Simulation summary

Formula & Case & Functional & Remark & Result \\
\hline
vacant O site with NH introduced, near the interface of amorphous SiO$_{2}$ on amorphous InGaZnO$_{4}$ & 1.3 Å deep in a-InGaZnO$_{4}$, measured from interface 1 & HSE & one site in one model; includes a wider rearrangement of the stack; not checked against measurements & E$_{bind}$ (>0 = bound) relative to free NH•, charge +1 before and after 3.71 eV \\
vacant O site with NH introduced, near the interface of amorphous Al$_{2}$O$_{3}$ on amorphous InGaZnO$_{4}$ & 1.5 Å deep in a-InGaZnO$_{4}$, measured from interface 1 & r²SCAN & one site in one model; a nearby site is lower; a lower state of another sort isn't counted; a lower structure may be missing; the passivant doesn't stay bonded at the defect; includes a wider rearrangement of the stack; not checked against measurements & energy gain upon attaching a gas-phase NH radical (E$_{F}$ − E$_{VBM}$ = 0 in amorphous InGaZnO$_{4}$) 3.83 eV \\